the gas-phase ligand exchange TaH2Br3 + SiH4 → TaH3Br2 + SiH3Br was studied in PBE0-D3(BJ)//ωB97X-D3(BJ) (remark: not checked against measurements; the saddle lies below the separated products), where its enthalpic barrier at 298 K from infinitely separated reactants along the singlet reaction path equals 69.3 kJ mol⁻¹.
the gas-phase abstraction Rh(EtCp)(CO)2 + H → Rh(cyclo[C(CH2CH2)CHCHCHCH])(CO)2 + H2 was studied in ωB97M-V//ωB97X-D3(BJ) (remark: this method missed its lab check on activation energies), where its enthalpic barrier at 298 K from infinitely separated reactants along the doublet reaction path equals 40.5 kJ mol⁻¹.
Within r²SCAN-D4//ωB97X-D3(BJ), the gas-phase ligand exchange Pt(CH3)2(CO)2 + SiCl(CH3)3 → Pt(CH3)Cl(CO)2 + Si(CH3)4 (remark: not checked against measurements) is found to have an enthalpic barrier at 298 K from infinitely separated reactants along the singlet reaction path of 200.9 kJ mol⁻¹.
the gas-phase oxidative-addition pathway from RuCl2(CO)2 + CH3OH to RuH(CH3O)Cl2(CO)2 was studied in ωB97M-V//ωB97X-D3(BJ) (remark: this method missed its lab check on activation energies), where its enthalpic barrier at 298 K from infinitely separated reactants along the singlet reaction path equals 124.3 kJ mol⁻¹.
the protonolysis reaction AlH<sub>2</sub>(CH<sub>3</sub>)(g) + H<sub>2</sub>(g) → AlH<sub>3</sub>(g) + CH<sub>4</sub>(g) was studied in ωB97M-V//ωB97X-D3(BJ) (remark: this method missed its lab check on activation energies), where its enthalpic barrier at 298 K from infinitely separated reactants along the singlet reaction path equals 110.4 kJ mol⁻¹.
the gas-phase protolysis Rh(C2H4)2(acac) + HBr → Rh(C2H4)2Br + Hacac (Hacac: acetylacetone (enol), acac: acetylacetonate) was studied in PW6B95-D3(BJ)//ωB97X-D3(BJ) (remark: the same calculation in ωB97M-V missed its lab check on activation energies; the saddle lies below the separated products), where its enthalpic barrier at 298 K from infinitely separated reactants along the singlet reaction path equals 15.5 kJ mol⁻¹.
Within ωB97M-V//ωB97X-D3(BJ), the gas-phase abstraction SiH(N(CH3)2)3 + NH2 → Si(N(CH3)2)3 + NH3 (remark: this method missed its lab check on activation energies) is found to have an enthalpic barrier at 298 K from infinitely separated reactants along the doublet reaction path of 15.0 kJ mol⁻¹.
the gas-phase reaction CH2CCHCHCHCCH → CHCCHCCHCCH + H2 was studied in r²SCAN+rVV10//PBE0-D3(BJ) (remark: the same calculation in ωB97M-V missed its lab check on main-group barriers), where its activation enthalpy at 298 K (one step) equals 342.9 kJ mol⁻¹.
the protonolysis reaction HfCl<sub>4</sub>(g) + PH<sub>3</sub>(g) → Hf(PH<sub>2</sub>)Cl<sub>3</sub>(g) + HCl(g) was studied in r²SCAN-D4//ωB97X-D3(BJ) (remark: the same calculation in ωB97M-V missed its lab check on activation energies; the saddle lies below the separated products), where its enthalpic barrier at 298 K from infinitely separated reactants along the singlet reaction path equals 131.4 kJ mol⁻¹.
Within ωB97M-V//ωB97X-D3(BJ), Sb(N(CH<sub>3</sub>)<sub>2</sub>)3 + CH<sub>3</sub> → Sb(CH<sub>3</sub>NCH<sub>2</sub>)(N(CH<sub>3</sub>)<sub>2</sub>)2 + CH<sub>4</sub> in the gas phase (remark: this method missed its lab check on activation energies) is found to have an enthalpic barrier at 298 K from infinitely separated reactants along the doublet reaction path of 32.8 kJ mol⁻¹.
Within PW6B95-D3(BJ)//ωB97X-D3(BJ), the gas-phase oxidative addition MoHCp(CO)2 + CH4 → MoH2(CH3)Cp(CO)2 (remark: the same calculation in ωB97M-V missed its lab check on activation energies) is found to have an enthalpic barrier at 298 K from infinitely separated reactants along the singlet reaction path of 14.6 kJ mol⁻¹.
the gas-phase protolysis Pt(MeCp)(CH3)3 + CH3C(O)OH → Pt(CH3C(O)O)(CH3)3 + MeCpH (MeCpH: 1-methylcyclopentadiene) was studied in r²SCAN-D4//ωB97X-D3(BJ) (remark: the same calculation in ωB97M-V missed its lab check on activation energies; the saddle lies below the separated products; part of the path wasn't followed, so the barrier may be higher), where its enthalpic barrier at 298 K from infinitely separated reactants along the singlet reaction path equals 34.1 kJ mol⁻¹.
the gas-phase abstraction SiH2I2 + NH2 → SiHI2 + NH3 was studied in PBE0-D3(BJ)//ωB97X-D3(BJ) (remark: the same calculation in ωB97M-V missed its lab check on activation energies), where its enthalpic barrier at 298 K from infinitely separated reactants along the doublet reaction path equals -7.1 kJ mol⁻¹.
the vapor-phase oxidative addition (OA) step CoH(PF<sub>3</sub>)<sub>3</sub> + Si<sub>2</sub>H<sub>6</sub> → CoH(SiH<sub>3</sub>)<sub>2</sub>(PF<sub>3</sub>)<sub>3</sub> was studied in ωB97M-V//ωB97X-D3(BJ) (remark: this method missed its lab check on activation energies), where its enthalpic barrier at 298 K from infinitely separated reactants along the singlet reaction path equals -23.8 kJ mol⁻¹.
the protonolysis reaction Ta(CH<sub>3</sub>)<sub>3</sub>Cl<sub>2</sub>(g) + CH<sub>3</sub>CH<sub>2</sub>OH(g) → Ta(CH<sub>3</sub>CH<sub>2</sub>O)(CH<sub>3</sub>)<sub>2</sub>Cl<sub>2</sub>(g) + CH<sub>4</sub>(g) was studied in PW6B95-D3(BJ)//ωB97X-D3(BJ) (remark: the same calculation in ωB97M-V missed its lab check on activation energies), where its enthalpic barrier at 298 K from infinitely separated reactants along the singlet reaction path equals 26.7 kJ mol⁻¹.
Within PW6B95-D3(BJ)//ωB97X-D3(BJ), the gas-phase oxidative-addition pathway from RuCl4 + HI to RuHCl4I (remark: the same calculation in ωB97M-V missed its lab check on activation energies; a ground state's spin is unsure; spin-contaminated; a far lower saddle may exist) is found to have a Δ‡H at 298 K (triplet PES, referenced to separated reactants) of 121.7 kJ mol⁻¹.
Within ωB97M-V//ωB97X-D3(BJ), the gas-phase oxidative addition TaHCp2 + Si2H6 → TaH(SiH3)2Cp2 (remark: this method missed its lab check on activation energies; spin-contaminated; strong spin-orbit coupling is left out) is found to have an enthalpic barrier at 298 K from infinitely separated reactants along the singlet reaction path of 28.7 kJ mol⁻¹.
Within PBE0-D3(BJ)//ωB97X-D3(BJ), the vapor-phase ligand metathesis of Ti(CH<sub>3</sub>)Cl<sub>3</sub> with Zn(C<sub>2</sub>H<sub>5</sub>)<sub>2</sub> giving Ti(C<sub>2</sub>H<sub>5</sub>)Cl<sub>3</sub> and Zn(C<sub>2</sub>H<sub>5</sub>)(CH<sub>3</sub>) (remark: not checked against measurements; a lower saddle may exist) is found to have an enthalpic barrier at 298 K from infinitely separated reactants along the singlet reaction path of 15.5 kJ mol⁻¹.
Within CCSD(T)//ωB97X-D3(BJ), the vapor-phase oxidative addition (OA) step Ni(CO)<sub>3</sub> + HF → NiHF(CO)<sub>3</sub> (remark: the same calculation in ωB97M-V missed its lab check on activation energies; a large T1 diagnostic; its basis overbinds saddles with such heavy atoms, so the barrier is probably too low) is found to have an enthalpic barrier at 298 K from infinitely separated reactants along the singlet reaction path of 140.3 kJ mol⁻¹.
the gas-phase insertion NbH3Cp2 + SiCl2 → NbH2(SiHCl2)Cp2 was studied in ωB97M-V//ωB97X-D3(BJ) (remark: this method missed its lab check on activation energies), where its enthalpic barrier at 298 K from infinitely separated reactants along the singlet reaction path equals -31.2 kJ mol⁻¹.
Within CCSD(T)//ωB97X-D3(BJ), the gas-phase ligand exchange SiH<sub>2</sub>(CH<sub>3</sub>)(N(CH<sub>3</sub>)<sub>2</sub>) + SiH<sub>4</sub> → SiH<sub>3</sub>N(CH<sub>3</sub>)<sub>2</sub> + SiH<sub>3</sub>CH<sub>3</sub> (remark: not checked against measurements) is found to have an enthalpic barrier at 298 K from infinitely separated reactants along the singlet reaction path of 264.8 kJ mol⁻¹.
Within ωB97M-V//ωB97X-D3(BJ), the gas-phase protolysis Ni(CH2CHCH2)Cp + HBr → Ni(CH2CHCH2)Br + CpH (remark: this method missed its lab check on activation energies) is found to have an enthalpic barrier at 298 K from infinitely separated reactants along the singlet reaction path of 51.7 kJ mol⁻¹.
Within ωB97M-V//ωB97X-D3(BJ), the vapor-phase oxidative addition (OA) step Pt(CH<sub>2</sub>CHCH<sub>2</sub>)<sub>2</sub> + SiH<sub>4</sub> → PtH(CH<sub>2</sub>CHCH<sub>2</sub>)<sub>2</sub>(SiH<sub>3</sub>) (remark: this method missed its lab check on activation energies) is found to have an enthalpic barrier at 298 K from infinitely separated reactants along the singlet reaction path of 30.8 kJ mol⁻¹.
Within CCSD(T)//ωB97X-D3(BJ), the protonolysis reaction WF<sub>4</sub>I<sub>2</sub>(g) + HI(g) → WF<sub>3</sub>I<sub>3</sub>(g) + HF(g) (remark: the same calculation in ωB97M-V missed its lab check on activation energies; its basis overbinds saddles with such heavy atoms, so the barrier is probably too low) is found to have an enthalpic barrier at 298 K from infinitely separated reactants along the singlet reaction path of 108.6 kJ mol⁻¹.
Within PBE0-D3(BJ)//ωB97X-D3(BJ), the gas-phase protolysis WCl4I + HI → WCl3I2 + HCl (remark: the same calculation in ωB97M-V missed its lab check on activation energies; strong spin-orbit coupling is left out) is found to have an enthalpic barrier at 298 K from infinitely separated reactants along the doublet reaction path of 2.8 kJ mol⁻¹.
Within r²SCAN-D4//ωB97X-D3(BJ), the gas-phase oxidative-addition pathway from RhCl3 + H2S to RhH(SH)Cl3 (remark: the same calculation in ωB97M-V missed its lab check on activation energies; a ground state's spin is unsure) is found to have an enthalpic barrier at 298 K from infinitely separated reactants along the singlet reaction path of -20.3 kJ mol⁻¹.
Within ωB97M-V//ωB97X-D3(BJ), the vapor-phase oxidative addition (OA) step RhCl(CO)<sub>2</sub> + HBr → RhHBrCl(CO)<sub>2</sub> (remark: this method missed its lab check on activation energies) is found to have an enthalpic barrier at 298 K from infinitely separated reactants along the singlet reaction path of -31.4 kJ mol⁻¹.
Within PBE0-D3(BJ)//ωB97X-D3(BJ), the protonolysis reaction AlH(CH<sub>3</sub>)<sub>2</sub>(g) + HBr(g) → AlH(CH<sub>3</sub>)Br(g) + CH<sub>4</sub>(g) (remark: the same calculation in ωB97M-V missed its lab check on activation energies) is found to have an enthalpic barrier at 298 K from infinitely separated reactants along the singlet reaction path of -15.7 kJ mol⁻¹.
the gas-phase protolysis TaH3Cp2 + PH3 → TaH2(PH2)Cp2 + H2 was studied in r²SCAN-D4//ωB97X-D3(BJ) (remark: the same calculation in ωB97M-V missed its lab check on activation energies), where its enthalpic barrier at 298 K from infinitely separated reactants along the singlet reaction path equals 152.3 kJ mol⁻¹.
the vapor-phase ligand metathesis of SiCl<sub>3</sub>CH<sub>3</sub> with Al(CH<sub>3</sub>)<sub>3</sub> giving SiCl<sub>2</sub>(CH<sub>3</sub>)<sub>2</sub> and Al(CH<sub>3</sub>)<sub>2</sub>Cl was studied in ωB97M-V//ωB97X-D3(BJ) (remark: not checked against measurements), where its enthalpic barrier at 298 K from infinitely separated reactants along the singlet reaction path equals 76.2 kJ mol⁻¹.
the protonolysis reaction B(CH<sub>3</sub>)<sub>3</sub>(g) + CH<sub>3</sub>OH(g) → B(CH<sub>3</sub>)<sub>2</sub>(OCH<sub>3</sub>)(g) + CH<sub>4</sub>(g) was studied in ωB97M-V//ωB97X-D3(BJ) (remark: this method missed its lab check on activation energies), where its enthalpic barrier at 298 K from infinitely separated reactants along the singlet reaction path equals 77.3 kJ mol⁻¹.
Within CCSD(T)//ωB97X-D3(BJ), the protonolysis reaction SiCl<sub>3</sub>F(g) + HCl(g) → SiCl<sub>4</sub>(g) + HF(g) (remark: the same calculation in ωB97M-V missed its lab check on activation energies) is found to have an enthalpic barrier at 298 K from infinitely separated reactants along the singlet reaction path of 187.7 kJ mol⁻¹.